Compound & Space group & Case & Functional & Remark & Result \\
\hline
Nb4W5 & I4/mmm & (100) surface, 19.2 Å film & LDA & - & density of states within about 0.2 eV of the Fermi level 0.747 states/eV per atom \\
Y₂ZrRh₃ (101̄0) & P3̄m1 & thickness t = 12.2 Å & r2SCAN+SOC & - & density of states within about 0.2 eV of the Fermi level 0.565 states/eV per atom \\
RuNi₅Al₆ (010) & Cmmm & thickness t = 18.4 Å & r2SCAN & - & density of states within about 0.2 eV of the Fermi level 0.458 states/eV per atom \\
Ta₂PtPd₄ (100) & C2/m & thickness t = 13.3 Å & LDA & - & density of states within about 0.2 eV of the Fermi level 0.626 states/eV per atom \\
Ta2Au & Fmmm & (100) surface, 9.1 Å film & LDA & - & density of states within about 0.2 eV of the Fermi level 0.993 states/eV per atom \\
AgCuAl & I4mm & (100) surface, 4.7 Å film & r2SCAN & - & density of states within about 0.2 eV of the Fermi level 0.274 states/eV per atom \\
IrGe₄ (001) & Ccce & thickness t = 8.5 Å & PBEsol & - & density of states within about 0.2 eV of the Fermi level 0.507 states/eV per atom \\
CoCu₂Al₄ (110) & C2/m & thickness t = 7.9 Å & HSE06 & - & density of states within about 0.2 eV of the Fermi level 0.298 states/eV per atom \\
Mo2VO6 & P42/mnm & (001) surface, 12.5 Å film & r2SCAN & doubtful: the cell's symmetry or starting geometry may have kept it from a lower structure & density of states within about 0.2 eV of the Fermi level 0.283 states/eV per atom; spin polarisation near the Fermi level 26.85 %; largest spin moment on one atom 1.279 μB \\
Pt2Sn5 & - & (10-11) film, about 8 Å thick, with Ge for the outermost Sn & r2SCAN & doubtful & density of states within about 0.2 eV of the Fermi level 0.447 states/eV per atom \\
Ti₄Nb₂CN₅ (100) & C2/m & thickness t = 4.5 Å & HSEsol & doubtful & density of states within about 0.2 eV of the Fermi level 0.316 states/eV per atom \\
Y3Cu & P4/mmm & (110) surface, 7.3 Å film & HSE06 & - & density of states within about 0.2 eV of the Fermi level 1.397 states/eV per atom \\
MgY₂Se₃ & - & thin (001)-oriented layer, approximately 9 Å thick, indexed in the ordered unit cell, with Sc on the outermost Y sites & PBEsol+SOC & - & density of states within about 0.2 eV of the Fermi level 0.633 states/eV per atom \\
hR24-tungsten triboride (101̄0) & - & thickness t = 4.5 Å & r2SCAN+SOC & - & density of states within about 0.2 eV of the Fermi level 0.339 states/eV per atom \\
HfTaS₂Se₂ & P2/m & nanosheet, 2 monolayers & LDA & - & density of states within about 0.2 eV of the Fermi level 0.370 states/eV per atom \\
Ta₄Pt (100) & I4/m & thickness t = 10.6 Å & r2SCAN+D3(BJ)+SOC & - & density of states within about 0.2 eV of the Fermi level 0.741 states/eV per atom \\
Co₂AlSi (110) & P4/mmm & thickness t = 7.6 Å & HSE06 & - & density of states within about 0.2 eV of the Fermi level 0.366 states/eV per atom \\
Rh₃BSn (101) & P4/mbm & thickness t = 10.2 Å & r2SCAN+SOC & - & density of states within about 0.2 eV of the Fermi level 0.470 states/eV per atom \\
PuOs₂Si₂ (100) & I4/mmm & thickness t = 4.1 Å & LDA & - & density of states within about 0.2 eV of the Fermi level 1.990 states/eV per atom; spin polarisation near the Fermi level 59.80 % \\
Ir3InAl2 & P4/mmm & (110) surface, 4.2 Å film & r2SCAN+rVV10 & - & density of states within about 0.2 eV of the Fermi level 0.749 states/eV per atom \\
Sr2Pt2Sn & C2/c & - & PBEsol & - & density of states within about 0.2 eV of the Fermi level 0.517 states/eV per atom; shear modulus (Hill average) 32.13 GPa; Young's modulus (Hill average) 83.93 GPa; Poisson's ratio (Hill average) 0.306; longitudinal speed of sound in a polycrystal 3.512 km/s; transverse speed of sound in a polycrystal 1.856 km/s \\
RbCuFCl₂ (100) & I4/mcm & thickness t = 3.6 Å & PBEsol & doubtful: the k-mesh, or the interpolation on it, may be too coarse & density of states within about 0.2 eV of the Fermi level 0.251 states/eV per atom \\
Ti₄InBiN₂ (112̄0) & P6̄m2 & thickness t = 6.4 Å & PBEsol & - & density of states within about 0.2 eV of the Fermi level 0.702 states/eV per atom \\
MoNiB₂ & - & thin (001)-oriented layer, approximately 13 Å thick, indexed in the unit cell of the ordered structure & HSE12 & - & density of states within about 0.2 eV of the Fermi level 0.166 states/eV per atom \\
Sc3Rh2In3 & P-62m & - & PBEsol & - & density of states within about 0.2 eV of the Fermi level 0.652 states/eV per atom; shear modulus (Hill average) 44.31 GPa; Young's modulus (Hill average) 116.2 GPa; elastic constant C11 168.2 GPa; elastic constant C12 78.88 GPa; elastic constant C13 77.57 GPa \\
tungsten digermanide (101) & I4/mmm & thickness t = 6.1 Å & HSE06 & - & density of states within about 0.2 eV of the Fermi level 0.528 states/eV per atom \\
Sr₂InSn & Fm3̄m & - & r2SCAN & - & density of states within about 0.2 eV of the Fermi level 0.635 states/eV per atom; mean Fermi velocity 6.639 10⁵ m/s \\
LaRhIn2 & Cmcm & - & HISS & - & density of states within about 0.2 eV of the Fermi level 0.321 states/eV per atom \\
V₂Al₃ (110) & P4₁32 & thickness t = 9.4 Å & r2SCAN+rVV10 & - & density of states within about 0.2 eV of the Fermi level 0.679 states/eV per atom \\
VPd₃ & P6₃/mmc & - & MVS & - & density of states within about 0.2 eV of the Fermi level 0.849 states/eV per atom; spin polarisation near the Fermi level 62.55 %; largest spin moment on one atom 1.425 μB \\
Ca₂RhAl₃ (101̄0) & P6₃/mmc & thickness t = 9.6 Å & HSE12s & - & density of states within about 0.2 eV of the Fermi level 0.442 states/eV per atom \\
CrIrCo₂ & Cmcm & - & N12 & - & density of states within about 0.2 eV of the Fermi level 1.067 states/eV per atom; spin polarisation near the Fermi level 5.87 %; largest spin moment on one atom 0.383 μB \\